DFT results

crystal & case & method & remark & result \\
\hline
OH/H-terminated Si(100)-(2×1) (one of each per dimer, all OH on the same side of the dimer row) & surface O atom (bonded to H, and to Si of the adsorbate; donating an H bond to O; 1.5 Å above the adsorbate-free surface's top heavy atom) beside reacted SiH2 (turned into H3OSi (with OH from the slab, on Si)), surface concentration Γ = 0.85 nm⁻² & r2SCAN ΔSCF on r2SCAN+rVV10 geometries & its lab check passed, but had no case like this; the surface is metastable, as it has a lower form; other products may be lower & core-level O 1s binding energy (from the vacuum level of the adsorbate-free surface, calibrated to one measured line) 536.27 eV \\
hydroxylated wurtzite ZnO(0001), with 5.6 bridging OH per nm² & surface O atom (bonded to H and Zn; accepting an H bond from O; 0.6 Å above the adsorbate-free surface's top heavy atom) beside reacted B2H6 (rearranged), coverage 0.92 per nm² & r2SCAN ΔSCF on r2SCAN+rVV10 geometries & its lab check passed, but had no case like this; the slab has an unscreened polarization field; the slab's own field lowers the top's lines by roughly 0.2 eV against the substrate's; other products may be lower & core-level O 1s binding energy (from the vacuum level of the adsorbate-free surface, calibrated to one measured line) 534.39 eV; core-level O 1s binding-energy shift (relative to the substrate's own line) 1.11 eV; initial-state part of the O 1s shift (relative to the substrate's own line) -0.30 eV \\
SiO2(101) (α-cristobalite, single SiOH: 4.9 nm⁻²) & O atom (in C2H7NOSb; bonded to H and Sb; accepting an H bond from O) of the adsorbed product of the step O-Sb(NMe2)2* + H2O → O-Sb(NMe2)(OH)* + HNMe2 (earlier: Sb(NMe2)3 binds at O-H and loses NMe2 as HNMe2), surface concentration Γ = 0.61 nm⁻² & PBEsol ΔSCF on r2SCAN+rVV10 geometries & its lab check passed, but had no case like this; the product may have lower forms; less sure, as electrons probably drifted into a level that the hole pulls down & core-level O 1s binding energy (from the vacuum level of the adsorbate-free surface, calibrated to one measured line) 538.21 eV; core-level O 1s binding-energy shift (relative to the substrate's own line) 0.26 eV \\
clean m-ZrO2(-111) & O atom (bonded to C, and to Zr of the surface) of intact adsorbed acetone, surface concentration Γ = 0.75 nm⁻² & r2SCAN ΔSCF on r2SCAN+rVV10 geometries & its lab check passed, but had no case like this; a bond of the surface opens & core-level O 1s binding energy (from the vacuum level of the adsorbate-free surface, calibrated to one measured line) 535.67 eV; core-level O 1s binding-energy shift (relative to the substrate's own line) 0.52 eV; initial-state part of the O 1s shift (relative to the substrate's own line) -0.30 eV; final-state (screening) part of the O 1s shift (relative to the substrate's own line) 0.82 eV \\
bare Al(111) & O atom (bonded to C and Si; O-C 1.47 Å, O-Si 1.66 Å) of intact adsorbed Si(OEt)4, coverage 0.91 per nm² & PBEsol ΔSCF on r2SCAN+rVV10 geometries & its lab check passed, but had no case like this; the hole is probably overscreened in this small cell & core-level O 1s binding energy (from the Fermi level, calibrated to one measured line) 533.57 eV \\
clean m-HfO2(001) & surface O atom (bonded to 2 Hf, and to Al of the adsorbate; 0.1 Å above the adsorbate-free surface's top heavy atom; O-Hf 2.03 to 2.19 Å, O-adsorbate Al 1.83 Å) beside reacted AlEt3 (split into C4H10Al (on Hf and O) and C2H5 (on Hf)), surface concentration Γ = 0.95 nm⁻² & HSE06 ΔSCF on r2SCAN+rVV10 geometries & its lab check passed, but had no case like this; the surface is metastable, as it has a lower form; other products may be lower & core-level O 1s binding energy (from the vacuum level of the adsorbate-free surface, calibrated to one measured line) 535.93 eV; core-level O 1s binding-energy shift (relative to the substrate's own line) -0.11 eV \\
OH/H-terminated Ge(100)-(2×1) (one of each per dimer, all OH on the same side of the dimer row) & surface O atom (bonded to H and Ge, and to Mo of the adsorbate; donating an H bond to O; 0.1 Å below the adsorbate-free surface's top heavy atom) beside intact adsorbed MoO2Cl2, surface concentration Γ = 0.78 nm⁻² & HSE06 ΔSCF on r2SCAN+rVV10 geometries & its lab check passed, but had no case like this & core-level O 1s binding energy (from the vacuum level of the adsorbate-free surface, calibrated to one measured line) 536.82 eV \\
adsorbate-free Ir(111) & O atom (in CO; bonded to C) of the adsorbed product of the step CCTBA → CO* + C11H10Co2O5* (CCTBA dissociates at its Co-C bond), surface concentration Γ = 0.98 nm⁻² & RPBE ΔSCF on r2SCAN+rVV10 geometries & its lab check passed, but had no case like this; the product may have lower forms & core-level O 1s binding energy (from the Fermi level, calibrated to one measured line) 530.06 eV \\
amorphous Ta2O5 with a surface OH density of 4.7 nm⁻² & O atom (in C2H3O2; bonded to C, and to Ta of the surface) of reacted acetic acid (split into C2H3O2 (on Ta) and H (on O)), surface concentration Γ = 0.79 nm⁻² & r2SCAN ΔSCF on r2SCAN+rVV10 geometries & its lab check passed, but had no case like this; one small patch, and a learned potential made the glass; the surface is metastable, as it has a lower form; other products may be lower & core-level O 1s binding energy (from the vacuum level of the adsorbate-free surface, calibrated to one measured line) 536.41 eV; core-level O 1s binding-energy shift (relative to the substrate's own line) 1.18 eV; initial-state part of the O 1s shift (relative to the substrate's own line) 0.18 eV; final-state (screening) part of the O 1s shift (relative to the substrate's own line) 1.00 eV \\
Ru(0001)-(2×2) with 0.25 ML of O in hcp sites & surface O atom (bonded to 3 Ru, and to Ti of the adsorbate; 0.4 Å above the adsorbate-free surface's top heavy atom) beside intact adsorbed TiBr4, surface concentration Γ = 0.99 nm⁻² & r2SCAN ΔSCF on r2SCAN+rVV10 geometries & its lab check passed, but had no case like this; partly dissociated, with a bond stretched by over 18%; at best metastable, as a reacted form is lower; a bond of the surface opens & core-level O 1s binding energy (from the Fermi level, calibrated to one measured line) 530.40 eV \\
hydroxylated (0001) surface of α-Al2O3 with a bridging OH density of 15.3 nm⁻² & O atom (bonded to C and In; accepting an H bond from O; one of 6 alike) of intact adsorbed In(acac)3, surface concentration Γ = 0.73 nm⁻² & PBEsol ΔSCF on r2SCAN+rVV10 geometries & its lab check passed, but had no case like this & core-level O 1s binding energy (from the vacuum level of the adsorbate-free surface, calibrated to one measured line) 535.94 eV; core-level O 1s binding-energy shift (relative to the substrate's own line) 1.60 eV \\
bixbyite In2O3 exposing an adsorbate-free (111) plane & surface O atom (bonded to 3 In, and to Hf of the adsorbate; 0.2 Å above the adsorbate-free surface's top heavy atom) beside intact adsorbed HfCl4, surface concentration Γ = 0.56 nm⁻² & PBEsol ΔSCF on r2SCAN+rVV10 geometries & its lab check passed, but had no case like this; partly dissociated, with a bond stretched by over 18%; at best metastable, as a reacted form is lower & core-level O 1s binding energy (from the vacuum level of the adsorbate-free surface, calibrated to one measured line) 535.74 eV; core-level O 1s binding-energy shift (relative to the substrate's own line) 0.63 eV \\
adsorbate-free Ta(110) & O atom (bonded to H and C, and to Ta of the surface) of intact adsorbed acetylacetone (enol), surface concentration Γ = 0.81 nm⁻² & PBEsol ΔSCF on r2SCAN+rVV10 geometries & its lab check passed, but had no case like this & core-level O 1s binding energy (from the Fermi level, calibrated to one measured line) 533.67 eV \\
distorted form of the adsorbate-free c-TaN(100) surface & O atom (bonded to C; one of 2 alike) of intact adsorbed dicobalt hexacarbonyl tert-butylacetylene, surface concentration Γ = 0.65 nm⁻² & r2SCAN ΔSCF on r2SCAN+rVV10 geometries & its lab check passed, but had no case like this; the thin slab distorts; the surface is metastable, as it has a lower form; a lower magnetic state wasn't used; partly dissociated, with a bond stretched by over 18%; the slab is probably too thin, so it may be 0.4 eV off; a charge-transfer final state, so the main line may lie higher & core-level O 1s binding energy (from the Fermi level, calibrated to one measured line) 532.74 eV \\
β-phase Ga2O3 (010) facet with a hydroxyl layer of 5.8 terminally bound and 5.8 bridge-bonded OH per nm² & surface O atom (bonded to 2 H and Ga; donating 2 H bonds to O; 0.5 Å below the adsorbate-free surface's top heavy atom) beside the adsorbed product of the step O-GaMe2* → O-Ga(CH2)* + CH4 (earlier: GaMe3 binds at O-H and loses Me as CH4), surface concentration Γ = 0.73 nm⁻² & PBEsol ΔSCF on r2SCAN+rVV10 geometries & its lab check passed, but had no case like this; the product may have lower forms & core-level O 1s binding energy (from the vacuum level of the adsorbate-free surface, calibrated to one measured line) 537.69 eV; core-level O 1s binding-energy shift (relative to the substrate's own line) 1.92 eV \\
bare (101) surface of anatase TiO2 & surface O atom (bonded to O and 2 Ti; 1.8 Å below the adsorbate-free surface's top heavy atom; one of 2 alike) beside reacted XeF2 (split into Xe (with no bond to the surface) and 2 × F (on Ti)), surface concentration Γ = 0.86 nm⁻² & r2SCAN ΔSCF on r2SCAN+rVV10 geometries & its lab check passed, but had no case like this; other products may be lower; less sure, as electrons probably drifted into a level that the hole pulls down & core-level O 1s binding energy (from the vacuum level of the adsorbate-free surface, calibrated to one measured line) 537.92 eV; core-level O 1s binding-energy shift (relative to the substrate's own line) 2.34 eV; final-state (screening) part of the O 1s shift (relative to the substrate's own line) 0.66 eV \\
m-HfO2(001) between two Ti3AlC(001) contacts & O atom (bonded to 2 Hf at 2.01 to 2.02 Å and 1 Ti at 2.13 Å; 2.9 Å from the defect's centre; 2.1 Å into the monoclinic HfO2(001) from the electrode's outer plane) at interstitial C (0.5 Å outside the electrode's outer plane) in a stack & LAK ΔSCF on r2SCAN geometries & atoms' shifts narrowly missed their lab check; one small model of the interface; the stack's own moments are left out; the oxide's binding energies are probably too high & core-level O 1s binding energy (from the Fermi level, calibrated to one measured line) 530.73 eV \\
hydroxylated hexagonal La2O3(0001) (10.0 OH/nm²) & surface O atom (bonded to 3 La, and to Mo of the adsorbate; 0.8 Å below the adsorbate-free surface's top heavy atom) beside intact adsorbed MoO2Cl2, surface concentration Γ = 0.83 nm⁻² & r2SCAN ΔSCF on r2SCAN+rVV10 geometries & its lab check passed, but had no case like this; one of several forms of this termination; the surface is metastable, as it has a lower form; partly dissociated, with a bond stretched by over 18%; a bond of the surface opens; a little less sure, as it converged slowly & core-level O 1s binding energy (from the vacuum level of the adsorbate-free surface, calibrated to one measured line) 533.86 eV \\
pristine In0.5Ga0.5As(110) & O atom (bonded to O, and to Ga of the surface) of intact adsorbed O3, surface concentration Γ = 0.69 nm⁻² & PBEsol ΔSCF on r2SCAN+rVV10 geometries & its lab check passed, but had no case like this; the alloy is an ordered stand-in; at best metastable, as a reacted form is lower; less sure, as electrons probably drifted into a level that the hole pulls down & core-level O 1s binding energy (from the vacuum level of the adsorbate-free surface, calibrated to one measured line) 535.74 eV \\
bare (10-10) face of beta-Si3N4 & O atom (bonded to C, and to Si of the surface) of intact adsorbed acetic acid, surface concentration Γ = 0.76 nm⁻² & PBEsol ΔSCF on r2SCAN+rVV10 geometries & its lab check passed, but had no case like this; at best metastable, as a reacted form is lower; a bond of the surface opens & core-level O 1s binding energy (from the vacuum level of the adsorbate-free surface, calibrated to one measured line) 537.01 eV \\